First-principles data

Crystal & System & Theory & Remark & Core-level C 1s binding-energy shift (relative to C bonded to 3 H and N in gaseous Zr(NEtMe)4, a mean over 4 such atoms) [eV] \\
\hline
α-cristobalite SiO2(101) with 4.9 single silanols per nm² & C atom (in C9H24N3O3Zr; bonded to 3 H and N; one of 3 alike) of the adsorbed product of the step O-Zr(NEtMe)3* + O3 → O-Zr(NEtMe)2(NMeCHMe-OOOH)* (earlier: Zr(NEtMe)4 binds at O-H and loses NEtMe as HNEtMe), coverage 0.61 per nm² & HSE06 ΔSCF on r²SCAN+rVV10 geometries & not checked against measurements; the product may have lower forms & -0.09 \\